amorphous In-Ga-Zn-O (In:Ga:Zn = 5:1:6), In atom (neighbours O at 2.04, 2.14, 2.15 and 2.23 Å; H at 1.81 Å; nearest metal Zn at 3.10 Å; 1.81 Å from the defect) at an O vacancy holding one H (charge -1; as H on metal; the missing O was bonded to 3 In and 1 Ga; nearest metals In at 2.2 Å, In at 2.6 Å, Ga at 2.7 Å, In at 2.8 Å and In at 3.3 Å) / HSE06 ΔSCF on r2SCAN geometries (remark: not checked against measurements; a learned potential made the glass; it may ionize in a larger cell; metals trap two of the electrons, and in HSE06 such forms are almost never as stable as charge +1; without the cell's charged background, about 0.2 eV higher per unit of positive charge) / In 3d core-level binding energy shift relative to the In average in the defect-free film -0.22 eV
amorphous In-Ga-Zn-O (In:Ga:Zn = 3:2:1), In atom (neighbours O at 2.09, 2.12, 2.13, 2.20 and 2.23 Å; nearest metal Ga at 3.27 Å), no defects, quench #6 / r2SCAN ΔSCF (remark: not checked against measurements; a learned potential made the glass) / In 3d core-level binding energy shift relative to the In average in the defect-free film 0.21 eV
amorphous In-Zn oxide (In:Zn = 1:5), metal with a share of the trapped electrons at interstitial H (charge -1; with two electrons trapped on metals) / r2SCAN ΔSCF (remark: not checked against measurements; a learned potential made the glass; without the cell's charged background, about 0.2 eV higher per unit of positive charge; most sites may ionize in a larger cell; most sites include a lasting rearrangement of the glass; most sites are probably less stable than at charge +1) / In 3d BE shift vs. the defect-free film's In mean (average of 14 In sites) -0.54 eV / In 3d binding energy minus its mean value in the defect-free film (minimum over 14 In sites) -0.94 eV / In 3d core-level binding energy shift relative to the In average in the defect-free film (maximum over 14 sites where the atom is In) 0.05 eV / mean shift in In 3d core-electron binding energy (ΔCEBE) across the 7 sites whose first coordination shell is 3 O, measured from the In average in the defect-free film -0.48 eV / mean shift in In 3d core-electron binding energy (ΔCEBE) across the 6 sites whose first coordination shell is 4 O, measured from the In average in the defect-free film -0.61 eV
amorphous indium zinc oxide with an atomic In:Zn ratio of 2:1, In atom (with a share of the trapped electrons; neighbours O at 2.14, 2.16, 2.21 and 2.62 Å; nearest metal Zn at 2.65 Å; 3.39 Å from the defect) at interstitial H (charge -1; as a hydroxyl; nearest metals Zn at 2.4 Å, Zn at 2.6 Å, In at 2.7 Å, In at 2.8 Å and In at 2.8 Å) / r2SCAN ΔSCF (remark: not checked against measurements; a learned potential made the glass; it may ionize in a larger cell; metals trap two of the electrons, and in HSE06 such forms are almost never as stable as charge +1; without the cell's charged background, about 0.2 eV higher per unit of positive charge) / In 3d core-level binding energy shift relative to the In average in the defect-free film -0.45 eV
monoclinic HfO2 (P21/c), In on Hf's site next to interstitial Li, charge 0, atom: In with 7 O at 2.14 to 2.44 Å and 1 Li at 2.36 Å, part of the defect / HSE06 ΔSCF on r2SCAN geometries (remark: such values missed their lab check, which had only other elements) / In 3d XPS chemical shift vs. In on the Hf site (q = -1) 0.34 eV
amorphous HfO2 on an amorphous InGaZnO4 substrate, In atom (bonded to 5 O at 2.03 to 2.15 Å; 2.8 Å from the defect's centre; 4.7 Å into the amorphous InGaZnO4 from the interface) at interstitial H (charge +1; 5.8 Å into the amorphous InGaZnO4 from the interface) in a stack / r2SCAN ΔSCF on HSE06 geometries (remark: atoms' shifts narrowly missed their lab check; one small model of the interface) / change in the same atom's In 3d binding energy on introducing the defect 0.65 eV
amorphous In-Ga-Zn oxide (In:Ga:Zn = 3:1:1), In atom (with a share of the trapped electrons; neighbours O at 2.14, 2.15, 2.16 and 2.25 Å; nearest metal Zn at 2.55 Å; 2.93 Å from the defect) at interstitial H (charge -1; as a hydroxyl; nearest metals Ga at 2.5 Å, In at 2.7 Å, Ga at 2.7 Å, In at 2.9 Å and Ga at 3.1 Å) / r2SCAN ΔSCF (remark: not checked against measurements; a learned potential made the glass; it may ionize in a larger cell; metals trap two of the electrons, and in HSE06 such forms are almost never as stable as charge +1; includes a lasting rearrangement of the glass; without the cell's charged background, about 0.2 eV higher per unit of positive charge) / In 3d core-level binding energy shift relative to the In average in the defect-free film -0.48 eV
amorphous indium gallium oxide with an atomic In:Ga ratio of 2:1, In atom (neighbours O at 2.03, 2.04, 2.08, 2.25 and 2.27 Å; nearest metal In at 3.14 Å; 2.27 Å from the defect) at an O vacancy (charge +2; the missing O was bonded to 4 In; nearest metals In at 2.3 Å, In at 2.3 Å, In at 2.5 Å, In at 2.7 Å and Ga at 3.8 Å) / HSE06 ΔSCF on r2SCAN geometries (remark: not checked against measurements; a learned potential made the glass; without the cell's charged background, about 0.2 eV higher per unit of positive charge) / In 3d core-level binding energy shift relative to the In average in the defect-free film 0.28 eV